| compound | case | theory | remark | reaction energy with each species adsorbed separately [eV] |
|---|---|---|---|---|
| dissociation of adsorbed CH3OH into adsorbed CH3O and H on Ru(0001) with 1.3 preadsorbed ethylbenzene molecules per nm² | 1.59 nm² cell, PhEt: ethylbenzene | optB88-vdW//rev-vdW-DF2 | not checked against measurements | -0.61 |